DFT results

Task: estimate the r²SCAN+rVV10 result for AcOF (R3̄m).
Answer: mass density 8.26 g/cm³, ΔE vs. competing phases -55 meV/atom and cohesive energy 6.70 eV atom⁻¹
Measurements on AcOF (Fm-3m) find a density of 8.28 g/cm³ (298 K).

Q: What does DFT (r2SCAN) give for BiCsO₂ (C2/c)?
A: The self-trapped hole (STH) binding energy is 0.33 eV and the self-trapped hole (STH) level above Ev is 0.86 eV.

Task: estimate the r²SCAN+rVV10 result for Ba₁₁Te₃S₆F₄ (R3̄m).
Answer: E_form -2.78 eV atom⁻¹

Q: What does DFT (r2SCAN) give for Pd₄Tb₈CaBa₃O₂₀ (I4)?
A: The E_form is -2.96 eV atom⁻¹.

Q: What does DFT (r2SCAN) give for Ga₃Mg₄B₆(0001) (R3̄m)?
A: The γ_surf is 0.67 J/m².

Q: What does r²SCAN+rVV10 give for the (110) surface of Tl3TaSe4 (I-43m)?
A: The VBM depth below vacuum (semi-local functional) is 5.41 eV and the EA (semi-local DFT) is 2.99 eV.

Task: estimate the DFT (PBE) result for AuCa (I4₁/amd).
Answer: theoretical bandgap energy 0.00 eV

Q: What does DFT (PBE) give for Rh₂BaB₂ (I4/mmm)?
A: The E_form is -0.49 eV atom⁻¹.